Compound	Symmetry	System	Theory	Density of states within about 0.2 eV of the Fermi level [states/eV per atom]
Mn2Fe	C2/c	(001) surface, 9.8 Å film	vdW-DF3-opt1	1.290